Computed values

Formula, Symmetry, System, Functional, Result
trigonal Ag₂CeAs₂ (silver cerium arsenide), "P3̄m1, No. 164", "(101̄0) in-plane biaxial strain of -1.5%, no out-of-plane cell relaxation", DFT-PBE, "energy relative to the unstrained cell 6.060 meV/atom; mean in-plane stress, positive in tension -2.811 GPa"
Ti2CN, Pmmn, "+1.6% uniaxial strain along [010], other dimensions held", PET-OMat-S (machine-learned potential), "energy relative to the unstrained cell 3.841 meV/atom; uniaxial stress, positive in tension 7.472 GPa"